Calculated properties

DD-PBE0 on HSE06 geometries predicts that a vacancy of O next to a vacancy of O in monoclinic ZrO2 in P21/c (charge -1, spin 1/2, on the O site with 4 Zr at a mean 2.21 Å and the O site with 4 Zr at a mean 2.21 Å, about Ci symmetry, nucleus: Zr with 5 O at 2.06 to 2.26 Å, with the most spin, mean of 2 alike) (remark: hardly checked against measurements for such a metal; much of the isotropic part may be the PAW potential's error; the isotropic part is numerically unsure by about 3 MHz; the orbital term is left out, and may be large; the isotropic part lacks core polarization) has an isotropic ⁹¹Zr hyperfine coupling a of 7.18 MHz.
r2SCAN on HSE06 geometries gives Fe on Hf's site in HfZrO4 in Pc (polar orthorhombic phase, Hf and Zr in alternate (001) planes, charge 0, spin 3, about C1 symmetry, nucleus: Zr with 7 O at 2.02 to 2.29 Å, 3.69 Å from the atom with the most spin) (remark: hardly checked against measurements for such a metal; a lower, rearranged state exists; the isotropic part is numerically unsure by about 3 MHz; the isotropic part lacks core polarization; in a test radical the isotropic part was over 25% off the all-electron value) an isotropic ⁹¹Zr hyperfine coupling a of -1.54 MHz.